Task: estimate the r²SCAN result for SrIn6Sn2 in P-3m1.
Answer: elastic constant (C11) 61.6 GPa, elastic constant (C12) 43.8 GPa, elastic constant (C13) 19.6 GPa, elastic constant (C33) 65.5 GPa, elastic constant (C44) 8.5 GPa and elastic constant (C14) 1.4 GPa

Q: What does r²SCAN+rVV10 give for C5H6N3Br in P-1?
A: The elastic constant (C45) is 0.2 GPa, the elastic constant (C46) is -0.3 GPa and the elastic constant (C56) is 2.0 GPa.

Task: estimate the r²SCAN result for Y2RhIrZn in Imm2.
Answer: elastic constant (C44) 22.4 GPa, elastic constant (C55) 45.7 GPa and elastic constant (C66) 40.2 GPa

Q: What does r²SCAN give for NbCoB in P-62m?
A: The elastic constant (C11) is 461 GPa, the elastic constant (C12) is 129 GPa, the elastic constant (C13) is 194 GPa, the elastic constant (C33) is 420 GPa and the elastic constant (C44) is 204 GPa.

Task: estimate the r²SCAN result for MgGa3Al2 in Cmmm.
Answer: elastic constant (C44) 22.0 GPa, elastic constant (C55) 13.5 GPa and elastic constant (C66) 17.0 GPa

Task: estimate the r²SCAN+rVV10 result for HgC4N3H5Cl2 in P21/m.
Answer: elastic constant (C46) -3.3 GPa

Task: estimate the r²SCAN result for Sr2Mg5Zn5 in Pmmm.
Answer: elastic constant (C44) 24.7 GPa, elastic constant (C55) 33.1 GPa and elastic constant (C66) 37.2 GPa

Task: estimate the r²SCAN result for Na2Zn2O3 in P21/c.
Answer: elastic constant (C44) 32.4 GPa, elastic constant (C55) 31.6 GPa, elastic constant (C66) 37.7 GPa, elastic constant (C15) 7.2 GPa, elastic constant (C25) 4.2 GPa and elastic constant (C35) 3.8 GPa

Q: What does r²SCAN give for Y3ZnAl3 in C2/m?
A: The elastic constant (C11) is 138 GPa, the elastic constant (C12) is 42.0 GPa, the elastic constant (C13) is 32.2 GPa, the elastic constant (C22) is 119 GPa, the elastic constant (C23) is 49.1 GPa and the elastic constant (C33) is 126 GPa.

Q: What does r²SCAN+rVV10 give for S in C2?
A: The elastic constant (C11) is 24.3 GPa, the elastic constant (C12) is 4.7 GPa, the elastic constant (C13) is 13.5 GPa, the elastic constant (C22) is 18.3 GPa, the elastic constant (C23) is 8.2 GPa and the elastic constant (C33) is 61.8 GPa.

Task: estimate the r²SCAN result for Rh4Pd2In2C in P4/mmm.
Answer: elastic constant (C11) 302 GPa, elastic constant (C12) 129 GPa, elastic constant (C13) 162 GPa, elastic constant (C33) 241 GPa, elastic constant (C44) 89.3 GPa and elastic constant (C66) 58.2 GPa

Q: What does r²SCAN+rVV10 give for Au2HfTe3 in C2/m?
A: The elastic constant (C44) is 17.0 GPa, the elastic constant (C55) is 24.7 GPa, the elastic constant (C66) is 13.4 GPa, the elastic constant (C15) is 11.3 GPa, the elastic constant (C25) is 8.7 GPa and the elastic constant (C35) is 9.4 GPa.

Q: What does r²SCAN give for YMnAl11 in C2/m?
A: The elastic constant (C44) is 49.5 GPa, the elastic constant (C55) is 48.5 GPa, the elastic constant (C66) is 46.5 GPa, the elastic constant (C15) is 2.8 GPa, the elastic constant (C25) is -2.8 GPa and the elastic constant (C35) is 2.0 GPa.

Task: estimate the r²SCAN+rVV10 result for PdSiSe3 in C2/m.
Answer: elastic constant (C11) 33.3 GPa, elastic constant (C12) 10.5 GPa, elastic constant (C13) 13.3 GPa, elastic constant (C22) 129 GPa, elastic constant (C23) 16.7 GPa and elastic constant (C33) 28.5 GPa

Task: estimate the r²SCAN+U result for SrMn2(P2O7)2 in P-1.
Answer: elastic constant (C45) 0.0 GPa, elastic constant (C46) 2.3 GPa and elastic constant (C56) 1.9 GPa

Q: What does r²SCAN give for Sc3Cu2Al4 in C2/m?
A: The elastic constant (C46) is -1.3 GPa.